Computed values

1. CH3N3O2Se [P-1], on the lattice of CH3N3O2S: HSE06+D3(BJ) calculated band gap 4.9 eV
2. Mo9 Ta2 [C2/m], +2.25% shear strain between [001] and [010]: DFT (LDA) calculated band gap 0.0 eV